Simulation summary

[DFT-PBEsol] rhombohedral Sc2ZnO (space group R3m) (remark: without LO-TO splitting): top optical phonon = 437 cm⁻¹
[HISS+SOC] tetragonal TiAg4Te4 (space group I-42m) (remark: without LO-TO splitting): top optical phonon = 259 cm⁻¹
[SevenNet-0 (machine-learned potential)] MgCdZn2O4 (space group Cmmm) (remark: without LO-TO splitting): top optical phonon = 528 cm⁻¹
[DFT-r2SCAN] cubic AlRh2Nb (space group Fm-3m) (remark: without LO-TO splitting): top optical phonon = 278 cm⁻¹
[DFT-r2SCAN] tetragonal SbSeO (space group I4/mmm) (remark: without LO-TO splitting): top optical phonon = 382 cm⁻¹
[DFT-PBEsol] Sr2ZrTiO6 (space group C2/m) (remark: without LO-TO splitting): top optical phonon = 805 cm⁻¹
[PET-MAD-S 1.6 (machine-learned potential)] tetragonal AlLaCa2N (space group P4/mmm) (remark: without LO-TO splitting): top optical phonon = 315 cm⁻¹
[DFT-PBEsol] monoclinic Pb5SSe4 (space group C2/m) (remark: without LO-TO splitting): top optical phonon = 181 cm⁻¹
[DFT-HSE06] FrYO2 (space group P63/mmc) (remark: without LO-TO splitting): top optical phonon = 496 cm⁻¹
[DFT-r2SCAN] monoclinic Sn2Pb2Se2STe (space group Cm), biaxial ε∥ = +3%, (001) plane (remark: doubtful: the cells may differ in a second way, such as a distortion that only some of them made, so their differences needn't come from the stated change; without LO-TO splitting): top optical phonon = 174 cm⁻¹
[DFT-HSE06] orthorhombic Mo2NbC (space group Cmcm) (remark: without LO-TO splitting): top optical phonon = 514 cm⁻¹
[DFT-PBEsol] monoclinic SnCdAgCuS2Te2 (space group C2) (remark: without LO-TO splitting): top optical phonon = 290 cm⁻¹
[DFT-PBEsol] monoclinic SnHgPb2Se4 (space group P2/m) (remark: without LO-TO splitting): top optical phonon = 146 cm⁻¹
[DFT-HSE06] Li2InBS4 (space group I-4) (remark: without LO-TO splitting): top optical phonon = 644 cm⁻¹
[DFT-r2SCAN] tetragonal LaCaS2 (space group P4/mmm) (remark: without LO-TO splitting): top optical phonon = 270 cm⁻¹
[Stillinger-Weber (force field)] CdHg2Se2Te (space group Cmc21) (remark: without LO-TO splitting): top optical phonon = 229 cm⁻¹